Calculated properties

When the reaction Ru(tmm)(CO)3 → Ru(tmm)(CO)2* + CO* (Ru(tmm)(CO)3 = tricarbonyl(trimethylenemethane)ruthenium) at a full inhibitor layer of HCOOH (bound by HCOOH → CHO2* + ½ H2; 5.6 per nm²), less one molecule per cell, on clean (100)-oriented TiN surface (in-plane cell area 1.78 nm², pressure of the gas 10 Pa) is calculated with transition-state theory on r2SCAN+rVV10 (remark: not checked against measurements; from a constrained structure, not a true saddle; its electronic state is in doubt; the product can fall back, so it assumes a further step that takes 1 s; the top may be a constrained point on the way into the layer; with estimated vibrations), the lg(r_net / s⁻¹) per site, competing pathways excluded, T = 150 °C is -13.3, the lg(r_net / s⁻¹) per site, competing pathways excluded, T = 250 °C is -13.4 and the lg(r_net / s⁻¹) per site, competing pathways excluded, T = 350 °C is -13.4.
We ran r2SCAN on r2SCAN+rVV10 geometries on an N atom (in C9H24HfN3; bonded to 2 C and Hf, and to Zr of the surface; one of 2 alike) of the adsorbed product of the step Hf(NEtMe)4 → Hf(NEtMe)3* + NEtMe* on pristine monoclinic ZrO2(-111) (surface coverage 0.75 nm⁻²) (remark: the product may have lower forms) and found that its ground-state Bader charge of N is -1.33 e, its Bader charge of N with the core hole (hole charge included) is -1.23 e, its ΔN_Bader of the adsorbate (core-hole state minus ground state, overestimates charge transfer) is 0.24 and its CLS_max − CLS_min for N 1s over like atoms (initial state) is 0.30 eV.
When wurtzite Al0.67Sc0.33N with Be on 4.17% of the cation sites and O on 4.17% of the anion sites (zero pressure, one Al30Sc16Be2N46O2 SQS) is calculated with r²SCAN, the basal-plane static dielectric constant at fixed strain is 9.40 and the static relative permittivity εr along c at constant strain is 13.18.
When the gas-phase dissociative electron attachment e⁻ + AlH3(OMe2) → AlH2(OMe2)⁻ (as loosely held pieces) + H is calculated with r2SCAN-D4//ωB97X-D3(BJ) (remark: not checked against measurements), the thermochemical onset at 0 K is 3.26 eV.
When the Ru monomer on Cu(100) with a quarter of the first-layer atoms replaced by Ta is calculated with r2SCAN+rVV10 (remark: this method missed its lab check on metal adatoms; the adatom is metastable, as it's lower once it enters or rearranges the surface; the adatom is partly embedded, or the surface buckles under it; the added element's arrangement is assumed), the adsorption energy referenced to the isolated gas-phase atom (negative if bound) is -6.421 eV.
When gaseous TiBr2 (name: titanium dibromide) is calculated with B2GP-PLYP-D3(BJ)//ωB97X-D3(BJ) (remark: the singlet is spin-contaminated, so the true gap is probably about twice this), the S–T gap E_singlet − E_triplet (without ZPVE) is 0.45 eV.
When an interstitial Cu atom (Cu_i) in α-quartz SiO2 (space group P3_221, trigonal) (total magnetic moment 1 μB for q = 0 and 0 μB for q = -1, metastable configuration at q = 0) is calculated with r²SCAN (remark: one charge is never the lowest (negative U); this method missed its lab check), the (0/-1) charge transition level above the VBM is 3.00 eV and the (0/-1) charge transition level below the CBM is 3.61 eV.
When an interstitial Sn atom (Sn_i) in beta-Si3N4 (in the lowest-energy configuration along its migration path) is calculated with r²SCAN (remark: not checked against measurements), the min eig(Pij), elastic dipole tensor, q = +2, EF − E_VBM = 0 (positive for expansion) is -1.1 eV, the intermediate principal component of the defect elastic dipole in charge state +2, Fermi energy at the valence-band maximum, positive for a defect that expands the host is 17.7 eV and the P1 in the +2 charge state for EF = Ev (elastic dipole principal values ordered P1 ≥ P2 ≥ P3, positive for dilatation of the crystal) is 17.7 eV.
When the gas-phase dissociative electron attachment e⁻ + SnMe(NH2) → SnMe + NH2⁻ is calculated with ωB97M-V//ωB97X-D3(BJ) (remark: not checked against measurements), the thermochemical onset at 0 K is 2.56 eV.
When an O atom (neighbours Ga at 1.86 Å (which has 5 O), Ga at 1.89 Å (4 O), Ga at 1.91 Å (5 O); 2.31 Å from the defect) at an O vacancy (charge +2; the missing O was bonded to 4 Ga; nearest metals Ga at 1.9 Å, Ga at 2.1 Å, Ga at 2.4 Å, Ga at 2.6 Å and Ga at 3.1 Å) in amorphous Ga2O3 is calculated with HSE06 ΔSCF on r2SCAN geometries (remark: not checked against measurements; a learned potential made the glass; without the cell's charged background, about 0.2 eV higher per unit of positive charge), the O 1s binding energy relative to the average for oxygen in the defect-free film is 0.39 eV.
We ran DD-RSH-CAM on an interstitial Cu atom (Cu_i) in zinc-blende Ge0.5Si0.5 (remark: a lower state may be missing; this method missed its lab check) and found that its highest stable charge q is 1 e and its lower limit of the stable charge states is 0.00 e.
We ran ωB97M-V//ωB97X-D3(BJ) on gaseous Zr(OMe)2⁻ (anion of: dimethoxozirconium) and found that its multiplicity of the electronic ground state is 2.
When In-site Co (CoIn) in InP is calculated with DD-RSH-CAM (remark: this charge state isn't settled), the minimum Co–P interatomic distance in charge state -1 is 2.44 Å and the Δr(Co) from the lattice site, q = -1 is 0.04 Å.
We ran HSE06 on r2SCAN geometries on an O atom (neighbours Zn at 1.90 Å (which has 4 O), In at 2.08 Å (4 O), In at 2.18 Å (5 O); 2.62 Å from the defect) at interstitial H (charge -1; as H on metal; nearest metals In at 1.9 Å, In at 2.1 Å, Ga at 3.1 Å, Ga at 3.1 Å and Zn at 3.4 Å) in a-InGaZnO4 (low density, 5.24 g/cc) (remark: such values missed their lab check; a learned potential made the glass; usually not the lowest form at this charge; the sign means little, as η is near 1) and found that its C_Q (e²qQ/h) of ¹⁷O is -4.34 MHz and its asymmetry parameter η of the electric field gradient tensor is 0.92.
When the elementary step MoOCl4* → MoCl4* + O* on B-covered Mo(110) with 23.2 preadsorbed B atoms per nm² (1.12 nm² surface supercell) is calculated with rev-vdW-DF2 (remark: this method missed its lab check on clean surfaces' barriers; an earlier saddle may be higher; it binds differently on the clean surface), the transition-state energy relative to that on the clean surface, both referenced to the gas phase is 4.92 eV.
When the gas-phase oxidative addition Mo(CH2CHCH2)Cp(CO) + H2O → MoH(CH2CHCH2)Cp(OH)(CO) is calculated with transition-state theory with Eckart tunneling on ωB97M-V//ωB97X-D3(BJ) (remark: this method missed its lab check on rates; part of the path wasn't followed, so the barrier may be higher; may be far slower at low pressure), the common logarithm of the high-pressure limiting rate coefficient in cm³ molecule⁻¹ s⁻¹ at 100 °C is -19.2, the common logarithm of the high-pressure limiting rate coefficient in cm³ molecule⁻¹ s⁻¹ at 200 °C is -18.2, the common logarithm of the high-pressure limiting rate coefficient in cm³ molecule⁻¹ s⁻¹ at 300 °C is -17.5 and the common logarithm of the high-pressure limiting rate coefficient in cm³ molecule⁻¹ s⁻¹ at 400 °C is -16.9.